DFT results

MnIrB (manganese iridium boride) (Pnma, no. 62) was studied in r2SCAN, where its volumetric mass density equals 12.31 g/cc, its cohesive energy equals 5.96 eV/atom and its total DOS at the Fermi energy equals 0.29 per eV per atom.
As measured, MgTi2O5 (Cmcm) has a density of 3.58 g/cm³. Within r2SCAN+U, karrooite (magnesium dititanate) (non-spin-polarized) is found to have a volumetric mass density of 3.64 g/cc.